First-principles data

crystal; case; functional; remark; segregation energy to the first (top) atomic layer from the 9th (negative = energetically favored) [eV]; energy change on moving the atom from the ninth to the second layer [eV]; ΔE(9→3) between dimer rows, negative when favorable [eV]; E(layer 3, under a dimer row) − E(layer 9) [eV]; segregation energy from the ninth to the fourth atomic layer (between the dimer rows), negative if favourable [eV]; segregation energy to the 4th atomic layer from the 9th, under a dimer row (negative = energetically favored) [eV]
H-terminated Si(001)-(2×1) under −1.5% in-plane strain; neutral C atom on Si's site, surface cell area 2.29 nm²; HSE06-D3(BJ)//r2SCAN+rVV10; r2SCAN+rVV10 missed its lab check; -0.92; -0.54; 0.37; -0.60; 0.27; -0.45